Calculated properties

DFT (r2SCAN) run on La₃Ir₂Cu₃ in Cmcm, no. 63 finished: atomic volume = 22.4 Å^3/atom
DFT (r2SCAN) run on YIn2Ga in P4/mmm finished: per-atom electron population of the occupied Y(4d) states = 2.4, yttrium 4d band centre (filled states only, Fermi level at zero) = -2.33 eV, per-atom electron population of the occupied In(5s) states = 1.1, indium 5s band centre (filled states only, Fermi level at zero) = -5.63 eV, per-atom electron population of the occupied In(5p) states = 1.9, indium 5p band centre (filled states only, Fermi level at zero) = -3.28 eV
DFT (r2SCAN) run on Bi₂O₂S in P3̄m1, no. 164 finished: E_f = -1.00 eV/atom
r2SCAN+rVV10 run on PdBi₂ in I4/mmm, no. 139 finished: R(450 nm) = 62 %, R(550 nm) = 61 %, R(633 nm) = 62 %, R(650 nm) = 63 %